V2Cr3Ru (R-3m) | RPA@PBEsol (remark: doubtful: it includes the strain energy of another functional's geometry) | ΔEf 0.07 eV atom⁻¹
cinnabar HgTe | HSE03 | theoretical minimum direct energy gap 1.306 eV | median ħω of optical transitions 3.281 eV [observed: HgTe (F-43m): band gap 0.0 eV (300 K)]
hafnium zirconium selenide HfZrSe10 (#38), (001)-plane biaxial strain: -3.6% | r2SCAN+rVV10 | theoretical energy band gap 0.00 eV
silver aluminum gallium telluride Ag4AlGa3Te8 (#1) | PBEsol | ΔEf -0.20 eV atom⁻¹
intermetallic Co7Ni5 (#25), uniaxial strain ε = +1% along [001] | PBEsol | longest Ni bond length in the first coordination shell 2.479 angstrom | average strain perpendicular to the loading direction -0.371 %
ScTa5 (Cm), at 1 GPa | HSE06 | V/N 18.9 Å^3/atom
calcium lead oxide Ca2PbO4 (#139) | r2SCAN | theoretical minimum direct energy gap 2.321 eV
intermetallic MnCu2Zn (#123), (001)-plane biaxial strain: -1.5% | PBEsol | density of electronic states g(E) within roughly 0.4 eV on either side of the Fermi level 0.662 states/eV per atom | maximum local spin moment 3.067 Bohr magnetons | E_strain 1.046 meV per atom | mean in-plane stress σ∥ (positive = tensile) -0.672 GPa
La2Ni2Au (Cmmm), -2.4% biaxial strain in the (001) plane, other dimensions held | r2SCAN | density of electronic states g(E) within roughly 0.2 eV on either side of the Fermi level 0.727 states/eV per atom | E_strain 15.32 meV per atom | mean in-plane stress σ∥ (positive = tensile) -4.981 GPa
Ti2MnRh2AuGa2 (#115) | r2SCAN | V/N 14.2 Å^3/atom
intermetallic Fe3GaZn2 (#123) | LDA (remark: doubtful: it relaxed to a cell whose proportions differ from the given one's by over 8%) | elastic tensor component C13 185.7 GPa | elastic tensor component C33 218.1 GPa | elastic tensor component C44 149.8 GPa | maximum local spin moment 1.878 Bohr magnetons | MAE (positive for easy axis) 0.016 meV per atom | Ku 0.221 MJ/m³
intermetallic UNi4In (#216) | HSE06 | total magnetic moment per atom 0.59 μB per atom